DFT results

Calculations on the reaction GeCl4(g) → GeCl3* + Cl* (dissociative adsorption) at two top atoms that face each other across a trough (bare Si and bare Si) on H-covered Si(110) surface, apart from the reacting sites (periodic surface cell, 1.25 nm²) with r2SCAN+rVV10 yield a R(Ge-Si) in the transition-state geometry, new bond of 4.09 Å, a R(Cl-Si) in the transition-state geometry, new bond of 2.73 Å, a R(Ge-Cl) in the transition-state geometry, bond broken of 2.24 Å and a minimum possible magnitude of the imaginary frequency at the saddle point of 80 cm^-1.